ordered Cd0.25Zn0.75S in Amm2 by r2SCAN meta-GGA → average volume per atom 22.0 A^3/atom